At the DFT (PBE) level, the (11-20) trigonal NaLiAl2S4 surface [P3m1, No. 156] (3.8 Å thick film) shows an average nearest-neighbor distance of 2.406 Å, a slab thickness d between the centres of the outermost atoms of 1.976 Å and a shortest interatomic distance of 2.320 Å. At the DFT (PBE) level, the (001) rock-salt scandium phosphide surface (15.9 Å thick film) shows an average nearest-neighbor distance of 2.628 Å, a slab thickness d between the centres of the outermost atoms of 13.44 Å and a shortest interatomic distance of 2.571 Å.